First-principles data

LaYAu2Bi4 in P4mm, tetragonal | r2SCAN+rVV10 | bandwidth of hyperbolic dispersion: 0.00 eV | average imaginary part of the interband relative permittivity (800–2500 nm): 34
Co3CrN4 in I-42m, tetragonal | r2SCAN | bandwidth of hyperbolic dispersion: 0.00 eV | average imaginary part of the interband relative permittivity (800–2500 nm): 48
Ca6Al2Bi in Immm, orthorhombic | r2SCAN | bandwidth of hyperbolic dispersion: 0.00 eV | average imaginary part of the interband relative permittivity (800–2500 nm): 25
Pd2AuSn4 in C2/m, monoclinic | r2SCAN | bandwidth of hyperbolic dispersion: 0.00 eV | average imaginary part of the interband relative permittivity (800–2500 nm): 42
Zr6RuZn in I4/mmm | r2SCAN | bandwidth of hyperbolic dispersion: 0.00 eV | average imaginary part of the interband relative permittivity (800–2500 nm): 56
BaInSn in P-6m2, hexagonal | r2SCAN | bandwidth of hyperbolic dispersion: 0.16 eV | average imaginary part of the interband relative permittivity (800–2500 nm): 12
La4Bi2PSe in P2/m | r2SCAN+rVV10 | bandwidth of hyperbolic dispersion: 0.00 eV | average imaginary part of the interband relative permittivity (800–2500 nm): 3.1
Sr3ZnAl3Ge2 in P-62m, hexagonal | r2SCAN | bandwidth of hyperbolic dispersion: 0.00 eV | average imaginary part of the interband relative permittivity (800–2500 nm): 29
Sr2Ni4GaGe3 in P-4m2, tetragonal | r2SCAN | bandwidth of hyperbolic dispersion: 0.00 eV | average imaginary part of the interband relative permittivity (800–2500 nm): 34
AgAu7In2Bi2 in C2/m | r2SCAN | bandwidth of hyperbolic dispersion: 0.00 eV | average imaginary part of the interband relative permittivity (800–2500 nm): 65
Pd3Al2 in I4/mmm, tetragonal | r2SCAN | bandwidth of hyperbolic dispersion: 0.00 eV | average imaginary part of the interband relative permittivity (800–2500 nm): 19
ordered YTe0.5Se0.25S0.25 in P2/m, monoclinic | r2SCAN+rVV10 | bandwidth of hyperbolic dispersion: 0.78 eV | average imaginary part of the interband relative permittivity (800–2500 nm): 23
Mg2Ag7In2 in Imm2, orthorhombic | r2SCAN | bandwidth of hyperbolic dispersion: 0.00 eV | average imaginary part of the interband relative permittivity (800–2500 nm): 48
La4PTeS2 in P2/m, monoclinic | r2SCAN+rVV10 | bandwidth of hyperbolic dispersion: 0.00 eV | average imaginary part of the interband relative permittivity (800–2500 nm): 15
WNi5Zn4 in P4/mmm, tetragonal | r2SCAN | bandwidth of hyperbolic dispersion: 0.00 eV | average imaginary part of the interband relative permittivity (800–2500 nm): 44
YRh5SnP2 in P4/mmm, tetragonal | r2SCAN | bandwidth of hyperbolic dispersion: 0.00 eV | average imaginary part of the interband relative permittivity (800–2500 nm): 42